{"compound": "Sr₇CrTa₄V₄O₂₄", "space_group": "P2/c, No. 13", "method": "r2SCAN+U", "shear modulus [GPa]": 94, "Young's modulus [GPa]": 240}
{"compound": "ScAlO3", "space_group": "R3c", "expt.": "ScAlO3 (perovskite, Pnma): shear modulus 140 GPa (isotropic aggregate)", "method": "LDA", "shear modulus [GPa]": 108, "Young's modulus [GPa]": 275}